[DFT (r2SCAN)] Hf10CuC8S4 (space group P2/m, no. 10): energy of formation = -1.2 eV/atom
[DFT (r2SCAN)] NaBa2AlO4 (space group P213): density = 4.89 g/cm³, energy above competing phases = 96 meV/atom, cohesive energy = 5.21 eV/atom